Simulation summary

TaNbC₂ (space group R3̄m, No. 166) by r²SCAN => density of states at the Fermi level with spin-orbit coupling 0.33 per eV per atom, E_coh (SOC) 7.94 eV per atom